PBEsol on HSE06 geometries gives Pt_Si in zinc-blende carborundum (3C polytype, charge 0, spin 1, about Cs symmetry, nucleus: Pt with 4 C at 2.04 to 2.05 Å, part of the defect and with the most spin) (remark: transition-metal guests' couplings missed their lab check; the ground state is unsure; the orbital term is left out, and may be large) an axial component (A∥ − A_iso)/2 of the ¹⁹⁵Pt hyperfine tensor of -68.9 MHz.